DFT-HSE06 gives CsKAcBiTe4 (P2/m) a harmonic average of the effective mass of holes over crystal directions of 0.545 m_0 and a mixing energy relative to K₂AcBiTe₄ and Cs₂AcBiTe₄ in the P2/m structure of 22.49 meV/atom.
r²SCAN+rVV10 gives Cr2 Mg2 O7 (C2/m, #12) (remark: doubtful) a harmonic average of the effective mass of holes over crystal directions of 4.459 m_0.
rVV10 predicts that a sheet of Bi2Sb2S3Se3 (Pmc21) (1 layer) has a harmonic average of the effective mass of holes over crystal directions of 1.124 m_0.
r²SCAN+rVV10 gives W2Te3S (Cm) a harmonic average of the effective mass of holes over crystal directions of 1.356 m_0, a Hill-averaged shear modulus GH of 32.51 GPa, a Young's modulus (Voigt–Reuss–Hill average) of 77.46 GPa, a mixing energy relative to WS₂ and WTe₂ in the P63/mmc structure of 34.36 meV/atom and a Hill-averaged Poisson ratio of 0.192.
DFT-r2SCAN predicts that GaBSi4P2 (I-4) has a harmonic average of the effective mass of holes over crystal directions of 0.238 m_0, a Hill-averaged shear modulus GH of 80.44 GPa, a Young's modulus (Voigt–Reuss–Hill average) of 191.5 GPa, a mixing energy relative to BSi₂P and GaSi₂P in the I4̄2d structure of 60.90 meV/atom, a Hill-averaged Poisson ratio of 0.191 and an empirical Vickers hardness estimate of 12.15 GPa.
vdW-DF predicts that a nanosheet of S2 Se4 Zr3 (C2/m, #12) (2-layer stack) has a harmonic average of the effective mass of holes over crystal directions of 0.198 m_0.
DFT (LDA) gives Al4 Ga1 N5 (I4/m, #87) (remark: doubtful) a harmonic average of the effective mass of holes over crystal directions of 0.605 m_0.
MS2 gives As2 Si1 Sr1 (I4̄2d, #122) a harmonic average of the effective mass of holes over crystal directions of 0.317 m_0.